Q: What does LDA give for ZnTiN2 (space group I41/amd)?
A: The ΔHf is -1.05 eV atom⁻¹.

Task: estimate the PBEsol result for CoLu (space group Cmcm).
Answer: ΔHf -0.25 eV atom⁻¹

Q: What does optB88-vdW give for Al2Cu2IrRu (space group Fmm2)?
A: The ΔHf is -0.05 eV atom⁻¹.

Q: What does PBEsol give for Ni5Ru3 (space group Cmmm)?
A: The ΔHf is 0.14 eV atom⁻¹.

Q: What does PBEsol give for Hg4S2Se3Zn (space group Imm2)?
A: The ΔHf is -0.27 eV atom⁻¹.

Q: What does HSE06 give for PdNiCuIn (space group Pmmm)?
A: The ΔHf is -0.30 eV atom⁻¹.

Q: What does r2SCAN give for CoIrMo4TaW (space group Pmm2)?
A: The ΔHf is -0.03 eV atom⁻¹.

Q: What does vdW-DF2 give for BaCuInS3 (space group Cmcm) (remark: doubtful: it includes the strain energy of another functional's geometry)?
A: The ΔHf is -1.07 eV atom⁻¹.